First-principles data

Task: estimate the PBEsol result for a Bi atom occupying a Mo lattice site (site 2 of 2) in TiMo3N4 in P-6m2, hexagonal (1 in 12).
Answer: lattice constant a 2.859 Å, lattice constant c 11.40 Å, mean distance from the doped site to its 6 nearest neighbours 2.407 Å and change in volume per atom 3.877 %